Computed values

[DFT (r2SCAN)] ScBiAl₂O₆ (R3): computed minimum direct band gap = 3.482 eV
[HSE06@PBE] InGaAl2P4 (P-42m): computed minimum direct band gap = 2.289 eV
[WC] CdPbO₂ (P4mm), at 1.5 GPa: computed minimum direct band gap = 1.520 eV
[DFT (r2SCAN)] Cd2SnGeO6 (R3), at 12 GPa: computed minimum direct band gap = 1.816 eV